Computed values

compound, functional, energy of Ni²⁺'s ³T2 band [eV], energy of Ni²⁺'s ³T1(F) band [eV], energy of Ni²⁺'s ³T1(P) band [eV]
α-MgSO4, NEVPT2, 0.81, 1.43, 3.11